Calculated properties

* clean ruthenium (0001) surface, reaction Ru(chd)(CO)3 → C9H7O3Ru* + H* (by C-H scission; Ru(chd)(CO)3 = tricarbonyl(1,3-cyclohexadiene)ruthenium) at a full inhibitor layer of ethanol (bound by EtOH → C2H5O* + ½ H2; 5.7 per nm²), 1.57 nm² surface unit cell: optB88-vdW//r2SCAN+rVV10 (remark: not checked against measurements; no path to this product was searched; the inhibitors move aside, over an unknown barrier) reaction energy with the products still adsorbed, referenced to the separated reactants -1.30 eV
* Mo(cyclo-C(CH2CH2)CHCHCHCH)* → Mo* + cyclo-C(CH2CH2)CHCHCHCH* on Mo(110): optB88-vdW//rev-vdW-DF2 (remark: this method puts whole depositions too far uphill) reaction energy at infinite separation of the adsorbed species -0.26 eV
* amorphous SiO2 with 4.1 OH per nm², reaction O-H* + O-SiPh(OMe)2* → (O)2SiPh(OMe)* + MeOH (later ligand exchange; following O-H* + SiPh(OMe)3 → O-SiPh(OMe)2* + MeOH; the grafted Si is bonded to one O of the surface), 1.45 nm² cell: rev-vdW-DF2//r2SCAN+rVV10 (remark: not checked against measurements; one patch of a glass that a learned potential made) ΔEr at the best site identified, products at infinite separation 0.78 eV